Simulation summary

With SevenNet-l3i5 (machine-learned potential), we obtain for AgTa$_{3}$O$_{8}$ [Pmmn] a formation energy of -2.47 eV atom⁻¹.
With PBE+D3, we obtain for AsPF$_{10}$ [P-1] (remark: doubtful: it includes the strain energy of another functional's geometry) a formation energy of -2.20 eV atom⁻¹.
Calculations on TiO2(B) [C2/m] with DFT-LDA (remark: doubtful: it includes the strain energy of another functional's geometry) yield a formation energy of -3.41 eV atom⁻¹. Experimentally, TiO2 (phase not stated) has a formation enthalpy of -944.7 kJ/mol (298 K).
Calculations on MnFeNi$_{2}$ [P4/mmm] with PET-OMat-S (machine-learned potential) yield a formation energy of -0.03 eV atom⁻¹.
Calculations on Li$_{2}$PbPBi [P4mm] with MS2 yield a formation energy of -0.15 eV atom⁻¹.
Calculations on VReIrPt [Pmm2] with DFT (PBE) yield a formation energy of -0.41 eV atom⁻¹.
Calculations on Hf2GeSiO8 [Cmm2] with MACE-MPA-0 (machine-learned potential) yield a formation energy of -2.90 eV atom⁻¹.
Calculations on Cu2CdSiO4 [P-3m1] with DFT (PBEsol) yield a formation energy of -0.87 eV atom⁻¹.
Calculations on cassiterite (tin dioxide) with SevenNet-0 (machine-learned potential) yield a formation energy of -1.69 eV atom⁻¹. In experiments on SnO2 (P42/mnm), the formation enthalpy is -580.7 kJ/mol (tetragonal, 298 K).
Calculations on WNbMo2 [Fm-3m] with MACE-MPA-0 (machine-learned potential) yield a formation energy of -0.10 eV atom⁻¹.
With WC, we obtain for Al$_{2}$TaNbO$_{8}$ [P2] (remark: doubtful: it includes the strain energy of another functional's geometry) a formation energy of -2.93 eV atom⁻¹.
Calculations on RuNi$_{2}$Si$_{6}$ [I4/mmm] with RPBE yield a formation energy of -0.33 eV atom⁻¹.